Computed values

Q: What does PBE0-D3(BJ) give for gaseous [B(OiPr)3]2?
A: The dipole moment is 0.00 D, the HOMO level is -7.80 eV, the computed ΔE_HOMO-LUMO is 7.59 eV, the zero-point energy (ZPE) is 1591.3 kJ/mol, the standard absolute molar entropy, 298 K is 864 J/(mol K) and the harmonic frequency of the mode with the highest IR intensity is 1450 1/cm.

Q: What does ωB97M-V without VV10//ωB97X-D3(BJ) give for gaseous BF2(OH2) (name: aquadifluoroboron)?
A: The dipole moment is 4.25 D.

Task: estimate the ωB97M-V without VV10//ωB97X-D3(BJ) result for gaseous SnBrI3 (name: bromotriiodotin).
Answer: dipole moment 0.71 D

Q: What does PBE0-D3(BJ) give for gaseous TeCl(NEtMe)?
A: The dipole moment is 2.91 D, the HOMO level is -6.20 eV, the computed ΔE_HOMO-LUMO is 4.31 eV, the zero-point energy (ZPE) is 293.5 kJ/mol, the standard absolute molar entropy, 298 K is 397 J/(mol K) and the harmonic frequency of the mode with the highest IR intensity is 3021 1/cm.

Task: estimate the PBE0-D3(BJ) result for gaseous SiO.
Answer: electric dipole moment 3.14 D, HOMO energy -8.82 eV, computed E_LUMO − E_HOMO 6.79 eV, zero-point energy (ZPE) 7.6 kJ/mol and S⦵ at 298 K 212 J/(mol K)

Q: What does ωB97X-D3(BJ) give for gaseous Pt(HCOO)(CH3)3?
A: The dipole moment is 1.46 D.

Q: What does scalar-relativistic r2SCAN give for an isolated pair of neutral P and In atoms (lowest electronic state found, positive if the In end is positive)?
A: The dipole moment at a separation of 2 Å is 1.82 D and the dipole moment at a separation of 2.2 Å is 2.29 D.

Task: estimate the PBE0-D3(BJ) result for gaseous In(dmp) (dmp: 3-dimethylaminopropyl).
Answer: dipole moment 3.05 D, HOMO level -4.66 eV, computed ΔE_HOMO-LUMO 3.66 eV, zero-point energy (ZPE) 436.1 kJ/mol, standard absolute molar entropy, 298 K 400 J/(mol K) and harmonic frequency of the mode with the highest IR intensity 2987 1/cm

Q: What does PBE0-D3(BJ) give for gaseous MoFCl4?
A: The dipole moment is 0.58 D, the HOMO level is -7.87 eV, the computed ΔE_HOMO-LUMO is 2.70 eV, the zero-point energy (ZPE) is 20.5 kJ/mol, the standard absolute molar entropy, 298 K is 397 J/(mol K) and the harmonic frequency of the mode with the highest IR intensity is 404 1/cm.

Q: What does scalar-relativistic r2SCAN give for an isolated pair of neutral Al and Xe atoms (lowest electronic state found, positive if the Xe end is positive)?
A: The dipole moment at a separation of 3.25 Å is 1.28 D and the dipole moment at a separation of 3.5 Å is 0.86 D.

Task: estimate the PBE0-D3(BJ) result for gaseous Ta(NtBu)Cl3.
Answer: dipole moment 2.11 D, HOMO level -7.88 eV, computed ΔE_HOMO-LUMO 5.84 eV, zero-point energy (ZPE) 342.4 kJ/mol, standard absolute molar entropy, 298 K 477 J/(mol K) and harmonic frequency of the mode with the highest IR intensity 1346 1/cm

Task: estimate the scalar-relativistic r2SCAN result for the sodium–lutetium neutral-atom pair in isolation (lowest electronic state found, positive when Lu carries the partial positive charge).
Answer: dipole moment at a separation of 2 Å -1.17 D, dipole moment at a separation of 2.2 Å -1.42 D, dipole moment at a separation of 2.4 Å -1.60 D, dipole moment at a separation of 2.6 Å -1.80 D, dipole moment at a separation of 2.8 Å -1.05 D and dipole moment at a separation of 3 Å -1.29 D

Q: What does PBE0-D3(BJ) give for gaseous Mn(allyl)2 (remark: a ground state's spin is unsure)?
A: The dipole moment is 1.02 D, the HOMO level is -4.87 eV, the computed ΔE_HOMO-LUMO is 3.68 eV, the zero-point energy (ZPE) is 364.1 kJ/mol, the standard absolute molar entropy, 298 K is 383 J/(mol K) and the harmonic frequency of the mode with the highest IR intensity is 1568 1/cm.

Task: estimate the PBE0-D3(BJ) result for gaseous Y(iPrCp)3.
Answer: dipole moment 0.30 D, HOMO level -5.43 eV, computed ΔE_HOMO-LUMO 4.37 eV, zero-point energy (ZPE) 1325.6 kJ/mol, standard absolute molar entropy, 298 K 722 J/(mol K) and harmonic frequency of the mode with the highest IR intensity 787 1/cm

Task: estimate the scalar-relativistic r2SCAN result for the nitrogen–arsenic neutral-atom pair in isolation (lowest electronic state found, positive when As carries the partial positive charge).
Answer: dipole moment at a separation of 0.125 Å 1.72 D, dipole moment at a separation of 0.15 Å -4.62 D, dipole moment at a separation of 0.2 Å -3.64 D, dipole moment at a separation of 0.25 Å -2.67 D, dipole moment at a separation of 0.3 Å -2.17 D and dipole moment at a separation of 0.35 Å 2.82 D

Task: estimate the ωB97M-V without VV10//ωB97X-D3(BJ) result for gaseous RhCp(CO)2 (name: dicarbonyl(cyclopentadienyl)rhodium).
Answer: dipole moment 2.36 D